Computed values

Rb2InBiBr6 (space group No. 146), strontium substitutional on rubidium (Sr_Rb) (site 1 of 2), sublattice concentration 1/6 / DFT (r2SCAN) / substitution energy: -0.26 eV
TiPdSi (space group Pnma), In substituting for Si, 1 in 8 / DFT (PBEsol) / substitution energy: 2.33 eV
BaIrO3 (space group C2/c), La substituting for Ba (10-fold site), 1 in 6 / MACE-MPA-0 (machine-learned potential) / substitution energy: -1.99 eV
MnTe2 (space group No. 63), niobium substitutional on manganese (Nb_Mn), sublattice concentration 1/8 / MACE-MPA-0 (machine-learned potential) (remark: doubtful: it includes the strain energy of another functional's geometry) / substitution energy: -0.56 eV
Ba3SiO5 (space group No. 140), titanium substitutional on barium (Ti_Ba) (8-fold site), sublattice concentration 1/12 / DFT (PBEsol) / substitution energy: 2.62 eV
CV2 (space group P-3m1), Re substituting for V, 1 in 18 / BEEF-vdW (remark: doubtful: it includes the strain energy of another functional's geometry) / substitution energy: 0.42 eV
GeBi4Te7 (space group P-3m1), Se substituting for Te (site 3 of 4), 1 in 21 / rVV10 / substitution energy: -0.16 eV
CaAg2Se2 (space group No. 164), indium substitutional on calcium (In_Ca), sublattice concentration 1/6 / DFT (r2SCAN) / substitution energy: 3.86 eV
MgPb4S5 (space group C2/m), Au substituting for Pb (site 1 of 2), 1 in 12 / WC (remark: doubtful: it includes the strain energy of another functional's geometry) / substitution energy: 1.91 eV
Ag2MnF5 (space group No. 15), mercury substitutional on silver (Hg_Ag), sublattice concentration 1/8 / DFT (PBEsol) (remark: doubtful: it relaxed to a cell whose proportions differ from the given one's by over 8%) / substitution energy: -0.16 eV
NaCuCdS2 (space group No. 156), silver substitutional on cadmium (Ag_Cd), sublattice concentration 1/9 / MACE-MPA-0 (machine-learned potential) / substitution energy: 0.71 eV
ordered Mg0.125Zn0.875S0.625Te0.375 (space group No. 8), aluminum substitutional on zinc (Al_Zn) (site 4 of 7), sublattice concentration 1/14 / hybrid DFT (HSE06) / substitution energy: 1.22 eV
AgCN4H4 (space group No. 2), mercury substitutional on silver (Hg_Ag), sublattice concentration 1/4 / HSE06+D3(BJ) (remark: doubtful: it includes the strain energy of another functional's geometry) / substitution energy: 1.12 eV
In4Sn3O12 (space group P1), Hg substituting for In (site 3 of 4), 1 in 8 / DFT (LDA) (remark: doubtful: it includes the strain energy of another functional's geometry) / substitution energy: 4.35 eV
Hf2Ni12Si7 (space group P-3), Ge substituting for Si (6-fold site), 1 in 14 / PET-MAD-S 1.6 (machine-learned potential) / substitution energy: 0.44 eV
Ti2Mo3Si4 (space group No. 14), aluminum substitutional on silicon (Al_Si) (next to 4 Mo, 1 Si and 4 Ti), sublattice concentration 1/16 / PET-OMat-S (machine-learned potential) / substitution energy: 0.67 eV
Pt3In2 (space group No. 194), iron substitutional on indium (Fe_In) (site 3 of 3), sublattice concentration 1/16 / DFT (PBEsol) / substitution energy: 1.69 eV
ordered InP0.25As0.5Sb0.25 (space group No. 115), carbon substitutional on phosphorus (C_P), sublattice concentration 1/4 / PET-OMAD-S (machine-learned potential) / substitution energy: 3.07 eV
ordered Cd0.6Hg0.4Se0.4Te0.6 (space group No. 8), bismuth substitutional on tellurium (Bi_Te) (next to 4 Cd), sublattice concentration 1/9 / DFT (PBEsol) / substitution energy: 1.76 eV
Ta2Co (space group No. 140), silicon substitutional on cobalt (Si_Co), sublattice concentration 1/8 / hybrid DFT (HSE06) / substitution energy: -1.82 eV
Be2Hf (space group No. 191), titanium substitutional on hafnium (Ti_Hf), sublattice concentration 1/12 / DFT (PBEsol) / substitution energy: 0.21 eV
KLi2SbSe4 (space group No. 121), bromine substitutional on selenium (Br_Se), sublattice concentration 1/16 / rSCAN (remark: doubtful: it includes the strain energy of another functional's geometry) / substitution energy: -0.35 eV
scheelite-type ScVO4, zinc substitutional on scandium (Zn_Sc), sublattice concentration 1/10 / DFT (LDA) (remark: doubtful: it includes the strain energy of another functional's geometry) / substitution energy: 8.24 eV
spinel Mg2SiO4, tellurium substitutional on silicon (Te_Si), sublattice concentration 1/8 / DFT (r2SCAN) / substitution energy: 7.57 eV
ordered VMoGe1.5Si2.5 (space group No. 38), hafnium substitutional on vanadium (Hf_V) (next to 3 Ge and 7 Si), sublattice concentration 1/6 / MS-B86bl (remark: doubtful: it includes the strain energy of another functional's geometry) / substitution energy: 0.42 eV
cubic PdSe2, germanium substitutional on palladium (Ge_Pd), sublattice concentration 1/8 / DFT (r2SCAN) / substitution energy: 1.08 eV
Ni3Ti-type TiPd3, manganese substitutional on palladium (Mn_Pd) (site 2 of 2), sublattice concentration 1/36 / DFT (r2SCAN) / substitution energy: 0.72 eV
Zn3SbI3 (space group No. 6), arsenic substitutional on antimony (As_Sb), sublattice concentration 1/4 / hybrid DFT (HSE06) (remark: doubtful: it includes the strain energy of another functional's geometry) / substitution energy: -0.45 eV
lautite (CuAsS) (space group Pnma), Mn substituting for Cu, 1 in 8 / DFT (PBEsol) / substitution energy: 0.58 eV
BaAg2SnSe3Te (space group No. 1), aluminum substitutional on tin (Al_Sn), sublattice concentration 1/4 / DFT (PBEsol) (remark: doubtful) / substitution energy: -1.09 eV
W2IrCo (space group No. 123), iron substitutional on cobalt (Fe_Co), sublattice concentration 1/8 / hybrid DFT (HSE06) / substitution energy: 0.96 eV
K2LaYO4 (space group No. 10), strontium substitutional on potassium (Sr_K) (site 2 of 2), sublattice concentration 1/8 / SOGGA / substitution energy: -0.14 eV